formula, symmetry, case, theory, remark, highest optical phonon frequency at Γ [1/cm]
Zn2SeTe, P-4m2, "+2% uniaxial strain along [110], other dimensions held", PBE, without LO-TO splitting, 178